Calculated properties

rhombohedral LaAlO3, complex of calcium replacing lanthanum and a vacancy on the aluminum sublattice by HSE06 (remark: the host may rearrange around Ca_La–v_Al(+1); a lower state of Ca_La–v_Al(+1) may be missing; a level of Ca_La–v_Al may be missing; shallow levels aren't counted) => highest thermodynamically stable charge state 1 e